Simulation summary

| compound | symmetry | method | result |
|---|---|---|---|
| Zn(NH$_{3}$)$_{2}$Se$_{4}$ | P2$_{1}$, #4 | hybrid DFT (HSE06) | computed band gap 1.9 eV |
| CaPd$_{2}$Al | R$\bar{3}$m, #166 | DFT (r2SCAN) | reflectance (450 nm) 51 %; reflectance (550 nm) 49 %; reflectance (633 nm) 63 %; reflectance (650 nm) 64 % |
| LaMg8Al4 | I4/mmm | DFT (r2SCAN) | states at the Fermi level per eV per atom of its element (La 5d) 0.81; states at the Fermi level per eV per atom of its element (La 4f) 0.15; states at the Fermi level per eV per atom of its element (Al 3p) 0.40 |
| HoAgSe$_{2}$ | P2$_{1}$2$_{1}$2$_{1}$, #19 | DFT (r2SCAN) | bulk over shear modulus 2.34; longitudinal sound speed 3.55 km/s; transverse sound speed 1.85 km/s; mean sound speed 2.07 km/s; Debye temperature 212 K; minimum lattice thermal conductivity 0.48 W/(m K) |